Calculated properties

[Co(NO<sub>3</sub>)(OH)(H<sub>2</sub>O)<sub>4</sub>]⁺ dissolved in water, octahedral, singlet, ligand bound by 1 O; ligand, in any protonation state: nitrate
functional: ωB97M-V/SMD//B3LYP-D4 with no outer waters
remark: a closed shell was kept, though an open one is lower
WBI between Co and the ligand's donor O: 0.36
Wiberg bond order of the Co–hydroxide bond: 0.60
Co–O<sub>w</sub> Wiberg bond index (min): 0.26
maximum Co–OH₂ Wiberg bond index: 0.34